Calculated properties

Within r²SCAN, Ni6Sc3Ge2 (space group #229) is found to have a magnitude of e²qQ/h at the Ni site of 10.5 MHz, a maximum nickel nuclear quadrupole resonance (NQR) frequency of 5.37 MHz, a Ge-site Vzz of 2.00 ×10²¹ V/m², a (Vxx − Vyy)/Vzz at the Ge site of 0.00, a magnitude of e²qQ/h at the Ge site of 9.48 MHz and a maximum germanium nuclear quadrupole resonance (NQR) frequency of 1.58 MHz.
PtCuLa4Ba2O10 (space group #65) was studied in r2SCAN+U, where its average Ba Bader charge equals 1.56 e, its average La Bader charge equals 2.08 e, its average Cu Bader charge equals 1.01 e, its average Pt Bader charge equals 0.70 e and its average O Bader charge equals -1.31 e.
AlRu6Sc5 (space group #71) was studied in r²SCAN, where its NN Sc–Ru separation equals 2.66 Å and its NN Ru–Al separation equals 2.69 Å.
CrB2F8 (space group #15) was studied in r2SCAN+U, where its bulk modulus K equals 20 GPa.
Dy4O7BCl (space group #14) was studied in r2SCAN shifted to the HSE06 gap, where its RI at 589 nm (vibration direction 8° from a) equals 1.86, its refractive index for 589 nm light polarised parallel to the b-axis equals 1.91 and its index of refraction at 589 nm almost perpendicular to the ab-plane equals 1.91.
Within r²SCAN, PbCdRbCs (space group #11) is found to have a formation energy per atom of -0.27 eV atom⁻¹.
Within r²SCAN, YScNi2Si4 (space group Amm2) is found to have a bare Drude plasma energy of 4.70 eV, a lowest of the three principal unscreened plasma energies of 3.95 eV, a lowest bulk plasmon energy of 17.39 eV, an opaque-surface solar absorptance α_sol of 46 %, a T_vis of a 10 nm film of 24 % and an energy width ΔE of the hyperbolic window of 0.00 eV.
C12H8O14Sr2 (space group P-1) was studied in r2SCAN+rVV10 shifted to the HSE06 gap, where its RI at 589 nm (vibration direction 14° from a) equals 1.59, its n (λ = 589 nm, E at 29° to b) equals 1.77 and its n(589 nm) at 47° from c equals 1.82.